Computed values

Q: What does RPBE give for a (100)-oriented surface of Rh$_4$Zn$_3$As [P4/mmm] (remark: on the Rh2ZnAs side of (100), next to Rh)?
A: The RPBE activation energy for H$_2$* dissociation is 0.08 eV, the E$_{TS}$ for H$_2$ dissociation in RPBE is -0.16 eV and the final-state energy E$_{FS}$ for H$_2$ dissociation (adjacent fragments, RPBE) is -0.32 eV.